We ran GGA-PBEsol on a (010) slab of monoclinic ordered In<sub>0.5</sub>Ga<sub>0.5</sub>N (No. 8) (thickness t = 15.1 Å) and found that its nearest-neighbor distance averaged over all atoms is 1.972 Å, its slab thickness between the outermost nuclei is 13.64 Å and its separation of the closest pair of atoms is 1.841 Å.
We ran PBE+D3(BJ) on a sheet of tetragonal ordered NiSe<sub>0.5</sub>Te<sub>0.5</sub> (No. 99) (3 ML) and found that its nearest-neighbor distance averaged over all atoms is 2.398 Å, its thickness d from the bottommost to the topmost atom is 14.27 Å and its average layer spacing d<sub>avg</sub> is 5.499 Å.